Simulation summary

We ran r2SCAN on an In atom (neighbours O at 2.06, 2.11, 2.20, 2.20, 2.44 and 2.45 Å; nearest metal Zn at 2.98 Å; 2.29 Å from the defect) at an O vacancy (charge +1; the missing O was bonded to 1 In, 1 Ga and 2 Zn; nearest metals Ga at 1.8 Å, Zn at 2.1 Å, In at 2.3 Å, Zn at 2.7 Å and Ga at 3.5 Å) in amorphous InGaZnO4 cooled from the melt at 270 K/ps (remark: not checked against measurements; a learned potential made the glass; it may ionize in a larger cell; this method's Ga and In couplings were 30 to 70% too small in two measured radicals; the isotropic part lacks core polarization; this form is never the stable one in HSE06) and found that its isotropic hyperfine parameter a for In-115 is 141 MHz, its ¹¹⁵In hyperfine coupling tensor principal component (smallest in magnitude) is 134 MHz, its intermediate-magnitude principal value of the ¹¹⁵In hyperfine tensor is 135 MHz and its ¹¹⁵In hyperfine coupling tensor principal component (largest in magnitude) is 155 MHz.